DFT results

Al–O bond cleavage in AlF2(H2O)-OAl(OH)2(H2O) (a cluster model of Al2O3) by HF2⁻ in aqueous solution, pathway with the entering group first bound to the metal, at 1 M etchant with 3 more explicit waters; ωB97M-V/SMD//B3LYP-D4 (remark: this method missed its lab check; includes the metal's uptake of water; the metal may hold too few waters; forms with a further bridge, which can be much lower, were left out); free energy of the product complex with respect to the isolated reactants at 25 °C: -53.8 kJ/mol
the aqueous cleavage of the Si-N bond of SiF3-NHSiH3 (a cluster model of silicon nitride) by HCl, 3 further explicit waters, etchant at 1 mol/L, its parts already together, associative path; ωB97M-V/C-PCM//B3LYP-D4 (remark: this method missed its lab check); free energy of the product complex with respect to the isolated reactants at 25 °C: -27.4 kJ/mol
Sn–O bond-breaking reaction of the SnO2 model cluster Sn(OH)3-OSn(OH)3 with HO2⁻ (O–O bond retained) in water, pathway with the entering group first bound to the metal, at 1 M etchant with 3 more explicit waters; LC-ωPBE-D3(BJ)/SMD//B3LYP-D4 (remark: this method missed its lab check; includes the metal's uptake of water; the metal may hold too few waters; forms with a further bridge, which can be much lower, were left out); free energy of the product complex with respect to the isolated reactants at 25 °C: -88.9 kJ/mol
aqueous cleavage of the In-O bond of In(OH)2(H2O)-OGa(OH)2(H2O) (a cluster model of an oxide of In, Ga, Zn or Sn, such as IGZO or ITO) by HF2⁻, pathway with the entering group first bound to the metal, at 1 M etchant with 3 more explicit waters; LC-ωPBE-D3(BJ)/SMD//B3LYP-D4 (remark: this method missed its lab check; includes the metal's uptake of water; the metal may hold too few waters; forms with a further bridge, which can be much lower, were left out); free energy of the product complex with respect to the isolated reactants at 25 °C: -38.4 kJ/mol